Formula & Symmetry & System & Functional & Result \\
\hline
PbSi3C2Ge2 & Pm & -1% [001] uniaxial strain & GGA-PBE & first-shell Si bond distance (max.) 3.215 Å \\
PtNiSi2 & Pmc21 & -2% biaxial strain in the (010) plane & DFT-LDA & first-shell Si bond distance (max.) 2.685 Å; strain along the (010) plane normal 2.150 % \\
PtPd5Ge2Si & Pm & -1% uniaxial strain along [100] & GGA-PBE & first-shell Si bond distance (max.) 2.639 Å; average transverse strain 0.468 % \\
ordered Si0.5Ge0.5 & P21/m & (001)-plane biaxial strain: +1% & GGA-PBEsol & first-shell Si bond distance (max.) 2.418 Å; strain along the (001) plane normal -0.457 % \\
HfSi2N4 & Cc & -2.4% [100] uniaxial strain & GGA-PBE & first-shell Si bond distance (max.) 1.917 Å; average transverse strain 0.591 % \\
TiZr2NbSi4 & Pmmm & (001)-plane biaxial strain: -1.2% & GGA-PBEsol & first-shell Si bond distance (max.) 3.040 Å; strain along the (001) plane normal 1.177 % \\
ordered Hf0.5Ti0.5Si2 & Amm2 & -1.5% [100] uniaxial strain & GGA-PBEsol & first-shell Si bond distance (max.) 2.786 Å; average transverse strain 0.454 % \\
Pt7NiGeSi7 & Pm & +2.4% [010] uniaxial strain & GGA-PBE & first-shell Si bond distance (max.) 2.961 Å; average transverse strain -0.846 % \\